Computed values

C2H5* on W(110) / rev-vdW-DF2 / shortest bond from adsorbate C to surface W 2.27 Å / shortest bond from adsorbate H to surface W 2.07 Å / longest C-H bond length within the adsorbate 1.16 Å / C-C bond length within the adsorbate 1.52 Å
vitreous ZrO2, one N2 molecule, at the bottleneck of one simulation cell, within a ring of 5 Zr and 5 O, centered 1.2 Å from the nearest atom of the unperturbed glass, shortest contact N···O 2.21 Å / transition-state theory on r2SCAN+rVV10 (remark: not checked against measurements; a learned potential made the glass; bonds of the glass change; for the intact gas, which may also react with the glass; uncertain by an order of magnitude or more; a real film may be far more permeable) / log10 of the permeability in mol/(m s Pa) (that cell's, dilute gas, 25 °C) -98.2 / log10 of the permeability in mol/(m s Pa) (that cell's, dilute gas, 200 °C) -67.8 / log10 of the permeability in mol/(m s Pa) (that cell's, dilute gas, 400 °C) -52.3
3C-SiC (space group F-43m, No. 216), Re on the Si site / DFT (r2SCAN) / Bader charge of the Re atom (defect charge +3) 1.69 e / Bader charge of the Re atom (defect charge +2) 1.57 e / Bader charge of the Re atom (defect charge +1) 1.43 e / Bader charge of the Re atom (defect charge 0) 1.23 e
CoSi2 (space group Fm-3m), W on Si's site, rich limits set by the pure elements or spontaneous vacancies, ignoring other compounds / DFT (r2SCAN) (remark: not checked against measurements) / solution energy (Co-rich, W from bulk W) 0.36 eV / solution energy (Si-rich, W from bulk W) 0.97 eV
pristine (001) facet of C54-type TiSi2, O atom (in CO; bonded to C, and to Ti of the surface) of reacted CoCp(CO)2 (split into C5H5Co (on Si and Ti), CO (on Ti) and CO (on Si and Ti)), adsorbed at a surface density of 0.64 × 10¹⁴ per cm² / r2SCAN ΔSCF on r2SCAN+rVV10 geometries (remark: not checked against measurements; the thin slab distorts; the surface is metastable, as it has a lower form; other products may be lower) / core-level O 1s binding-energy shift (relative to O bonded to C in gaseous CoCp(CO)2, after adding the adsorbate-free surface's work function) -4.69 eV / initial-state part of the O 1s shift (relative to O bonded to C in gaseous CoCp(CO)2, after adding the adsorbate-free surface's work function) -1.52 eV / final-state (screening) part of the O 1s shift (relative to O bonded to C in gaseous CoCp(CO)2, after adding the adsorbate-free surface's work function) -3.17 eV
clean Ru(0001), one impact of a neutral 25 eV Ar atom, incident along the normal, aimed at a point 0.1 Å from the middle of the widest gap between the top atoms, on a line that passes 1.46 Å from Ru at the top and 1.58 Å from Ru at the top, slab at 0 K / r2SCAN molecular dynamics (remark: not checked against measurements; one trajectory, not a mean) / number of the slab's bonds left broken 0.00
a-HfO2/a-InGaZnO4 interface with a nearby oxygen vacancy, 1.5 Å into the amorphous HfO2 from interface 2, total charge +2, reaction: among the atoms of H in the O vacancy + H on a nearby anion, a step that breaks Hf-O, Hf-O, Hf-O and O-H and forms Hf-O, Hf-O and O-H / HISS + transition-state theory with a kT/h prefactor (remark: one path at one site in one model; a more direct path may be much lower; not checked against measurements) / log10 of the zero-point-corrected forward rate per second (at 125 °C) -6.7 / log10 of the zero-point-corrected forward rate per second (at 400 °C) 1.6 / log10 of the zero-point-corrected reverse rate per second (at 125 °C) -6.8 / log10 of the zero-point-corrected reverse rate per second (at 400 °C) 1.5
2H-WSe2 (space group P63/mmc), Cl on Se's site next to O on Se's site, 2H polytype, at the measured lattice, charge +1, atom: W with 1 O at 2.06 Å, 1 Cl at 2.49 Å and 4 Se at 2.52 Å, 2.1 Å from the defect / r2SCAN ΔSCF (remark: such values missed their lab check, which had only other elements) / core-level W 4f binding-energy shift (relative to the perfect crystal) 0.94 eV / initial-state part of the W 4f shift (relative to the perfect crystal) 0.96 eV / final-state (screening) part of the W 4f shift (relative to the perfect crystal) -0.02 eV
interstitial Co inside the layer in free-standing monolayer 2H-WS2 / dielectric-dependent range-separated hybrid r2SCAN (remark: a further charge may be stable) / highest stable charge 2 e / lowest stable charge 0.00 e
the aqueous conversion of [Zr(SO3)(OH)2(H2O)4] (dodecahedral, singlet, ligand bound by 2 O) to [Zr(SO3)(OH)2(H2O)2] (octahedral, singlet, ligand bound by 2 O), balanced by liquid water; ligand, in any protonation state: sulfite / ωB97M-V/SMD//B3LYP-D4 with no outer waters (remark: not checked against measurements) / standard Gibbs energy change at 25 °C -9.8 kJ/mol
α-cristobalite SiO2(101) with 4.9 single silanols per nm², Zr atom (in C7H12NOZr; bonded to O, N and 5 C, and to O of the surface) of the adsorbed product of the step O-Zr(C5H5)(NMe2)2* + H2O → O-Zr(C5H5)(NMe2)(OH)* + HNMe2 (earlier: ZrCp(NMe2)3 binds at O-H and loses NMe2 as HNMe2), coverage 0.61 per nm² / r2SCAN ΔSCF on r2SCAN+rVV10 geometries (remark: not checked against measurements; the product may have lower forms; less sure for a transition metal in a compound) / core-level Zr 3d5/2 binding-energy shift (relative to Zr bonded to 3 N and 5 C in gaseous ZrCp(NMe2)3) 1.40 eV / initial-state part of the Zr 3d5/2 shift (relative to Zr bonded to 3 N and 5 C in gaseous ZrCp(NMe2)3) 1.63 eV / final-state (screening) part of the Zr 3d5/2 shift (relative to Zr bonded to 3 N and 5 C in gaseous ZrCp(NMe2)3) -0.23 eV
gaseous GeCl3(acac)⁺, doublet, rearranged, cation of: (acetylacetonato)trichlorogermane / ωB97X-D3(BJ) / shortest Ge-Cl distance 2.070 Å / shortest Ge-O distance 1.889 Å
a-InGaZnO (In:Ga:Zn = 4:2:3) with one O atom replaced by Cl, O site, pre-defect bonds 1.89/1.92 Å to Ga and 2.29/2.30 Å to In, EF = EC, vs. ½Cl2 and ½O2 / DFT (r2SCAN) (remark: a learned potential made the glass; not checked against measurements; one site in one model; in a larger cell the conduction band may take its electrons; includes a lasting rearrangement of the glass) / formation energy (charge -1) 4.78 eV
ferroelectric orthorhombic HfO2, defect pair of Al on the Hf site and H in an interstitial position, charge -2, C1 symmetry, local vibrational mode: the 2nd highest of 3 / DFT (r2SCAN) / harmonic wavenumber 1197 cm-1 / harmonic wavenumber (96-site cell, one k-point) 1203 cm-1 / harmonic wavenumber (D in place of the defect's H) 884 cm-1
the gas-phase dissociation SeBr3 → SeBr2 + Br / r2SCAN-D4//ωB97X-D3(BJ) (remark: not checked against measurements) / bond dissociation energy at 0 K 1.13 eV
tetragonal perovskite BaTiO3, P on the O site, Wyckoff site 1b, coordination number 2 with Ti ligands, mean distance 2.05 Å, optimal growth conditions for this dopant, elemental-referenced chemical potentials -0.37 eV (P) and -4.17 eV (O) / r2SCAN with HSE06 band edges (remark: the perfect host is probably unstable at 0 K; not checked against measurements) / formation energy with Fermi level at valence band top (charge +4) -5.53 eV / formation energy with Fermi level at valence band top (charge +3) -3.92 eV / formation energy with Fermi level at valence band top (charge +2) -1.01 eV / formation energy with Fermi level at valence band top (charge +1) 1.31 eV / formation energy with Fermi level at valence band top (charge 0) 3.77 eV / formation energy with Fermi level at valence band top (charge -1) 6.01 eV
4H-SiC slab with SiO2-covered polar surfaces, C atom (bonded to 1 C at 1.48 Å and 4 Si at 1.70 to 2.06 Å; 2.4 Å from the defect's centre; 4.0 Å into the 4H-SiC from the interface at the C face (000-1) of 4H-SiC) at interstitial C (charge -2; 5.9 Å into the 4H-SiC from the interface at the C face (000-1) of 4H-SiC) in a stack / PBEsol ΔSCF on HSE06 geometries (remark: atoms' shifts narrowly missed their lab check; one small model of the interface; includes a wider rearrangement of the stack; atoms move off their sites) / core-level C 1s binding-energy shift (relative to the same atom without the defect) -2.17 eV / initial-state part of the C 1s shift (relative to the same atom without the defect) -1.97 eV / final-state (screening) part of the C 1s shift (relative to the same atom without the defect) -0.20 eV
model native oxide of W: a-WO3, 4.1 OH nm⁻², reaction O-H* + Hf(NEtMe)4 → O-Hf(NEtMe)3* + HNEtMe (Hf(NEtMe)4 = tetrakis(ethylmethylamido)hafnium), 1.46 nm² supercell, gas pressure 10 Pa / transition-state theory on optB88-vdW//r2SCAN+rVV10 (remark: r2SCAN+rVV10 missed its lab check on sticking probabilities; an upper limit; no saddle was found; one patch of a glass that a learned potential made) / log10 of the reaction probability per collision (250 °C) 0.0
normal O site near the interface of an amorphous Al2O3 film on amorphous InGaZn4O7, 0.2 Å into the amorphous Al2O3 from interface 1, total charge +1, reaction: O-H → H on another O, sought towards the channel's middle / hybrid DFT (HSE06) (remark: one path at one site in one model; the reactants have a lower arrangement; not checked against measurements) / forward barrier 0.95 eV / reaction energy (final less initial state) -0.33 eV
aluminum–xenon neutral-atom pair in isolation, for the lowest-energy unrestricted determinant found / scalar-relativistic r2SCAN / net number of unpaired spins (1.2 Å apart) 1 / net number of unpaired spins (1.3 Å apart) 1 / net number of unpaired spins (1.4 Å apart) 1 / net number of unpaired spins (1.5 Å apart) 1 / net number of unpaired spins (1.6 Å apart) 1 / net number of unpaired spins (1.8 Å apart) 1
ZnInGaO4 (space group R3m), vacancy on O's site, ordered model, (1 Ga + 3 Zn)-coordinated O site, neutral, 1e20 defects/cm³, averaged over directions / r2SCAN + T-matrix and Boltzmann transport (remark: this method missed its lab check; the real, disordered material conducts heat much less well; a lower structure may have been missed; this charge state may not be the stable one) / lattice thermal conductivity at 300 K (free paths limited by boundaries to 20 nm) 4.83 W/(m K) / lattice thermal conductivity at 300 K (free paths limited by boundaries to 100 nm) 7.86 W/(m K) / lattice thermal conductivity at 300 K (free paths limited by boundaries to 1000 nm) 12.9 W/(m K)
Cu (space group Fm-3m), Pd on Cu's site at the top of the slip by 1/2[1-10] on (110) / PBEsol on r2SCAN geometries (remark: not checked against measurements) / segregation energy (on the site nearest the fault plane, negative if bound) 0.104 eV / segregation energy (on the lowest site near the fault, negative if bound) 0.010 eV
oxygen vacancy with added fluorine near the interface between Si4O5N2 and (001) silicon, 0.3 Å from interface 1 on the amorphous Si4O5N2 side / HISS (remark: one site in one model; shallow levels aren't counted; its depth differs with its charge) / stable charge with the Fermi level at the VBM of Si 1 e / stable charge with the Fermi level at the CBM of Si -1 e
antipolar orthorhombic (Pbca) ZrO2 with Y on 6.25% of the cation sites, Ga on 6.25% of the cation sites and compensating vacancies on 3.12% of the O sites, stress-free, one quasi-random Zr28Y2Ga2O62 cell / r2SCAN+rVV10 / effective coordination number of O 3.4 / mean bond length of O 2.137 Å